Task: estimate the r²SCAN+rVV10 result for tetragonal ZrSiO4(110) with an orthorhombic NdRhO3(011) overlayer.
Answer: work of separation 1.86 J/m2, shortest interfacial contact distance 1.98 Å and interfacial dipole energy -1.11 eV

Q: What does r²SCAN+rVV10 give for Fm-3m AgCl(110) on R-3 CaSnO3(10-14), fit 3?
A: The work of separation is 1.06 J/m2, the shortest interfacial contact distance is 2.20 Å and the interfacial dipole energy is -0.0970 eV.

Task: estimate the r²SCAN+rVV10 result for Pnma Pt2Ge3(100) on P-3m1 SrMg2N2(0001) (remark: this method failed a lab check: work of separation).
Answer: work of separation 1.86 J/m2

Q: What does r²SCAN+rVV10 give for cubic ScAl3(111) with a cubic LaB6(111) overlayer?
A: The work of separation is 2.92 J/m2, the shortest interfacial contact distance is 2.32 Å and the Φ(LaB6) − Φ(ScAl3) is -0.416 eV.